DFT results

compound, space group, theory, result
monoclinic Si2SeS3, #5, hybrid DFT (HSE06), calculated direct gap Eg^dir 2.43 eV; calculated band gap with SOC 2.42 eV
tetragonal CaAl2Te4, #97, hybrid DFT (HSE06), calculated direct gap Eg^dir 2.18 eV
monoclinic LiCu3Ti2O6, #12, hybrid DFT (HSE06), calculated direct gap Eg^dir 2.53 eV
YAlTeS2, P-3m1, HSE06+D3, calculated direct gap Eg^dir 2.85 eV; calculated band gap with SOC 2.53 eV; density ρ 3.88 g/cc; ΔE vs. competing phases 100 meV atom⁻¹